Q: What does HSE06 hybrid DFT give for B6P2AsSb3 [P3m1]?
A: The calculated min. direct gap is 1.188 eV and the directionally averaged hole effective mass (harmonic mean) is 0.297 m₀.

Task: estimate the rVV10 result for Sc2S2BrI [Pmm2, no. 25] (remark: doubtful).
Answer: average electron effective mass 1.74 m₀

Q: What does HSE06 hybrid DFT give for CdMgO2 [P63/mmc, no. 194]?
A: The average electron effective mass is 0.21 m₀.

Task: estimate the DFT (PBEsol) result for Co3Al2Ge [Cmmm, no. 65] (remark: without LO-TO splitting).
Answer: highest Γ-point phonon frequency 378 cm^-1

Q: What does PET-OMAD-S (machine-learned potential) give for NbMo [Pm-3m, no. 221] (remark: without LO-TO splitting)?
A: The highest Γ-point phonon frequency is 246 cm^-1.

Q: What does r2SCAN meta-GGA give for CsBi2F7 [Cmmm] (-0.75% uniaxial strain along [001])?
A: The cell volume per atom is 19.6 A^3/atom.

Task: estimate the GAM result for KCdP [P63/mmc, no. 194].
Answer: calculated min. direct gap 0.461 eV

Task: estimate the MS-PBEl result for NbPtGa [F-43m, no. 216] (uniaxial strain ∥ [001]: +1%).
Answer: strain-induced change in total energy 0.654 meV/atom and uniaxial stress (tension positive) 1.241 GPa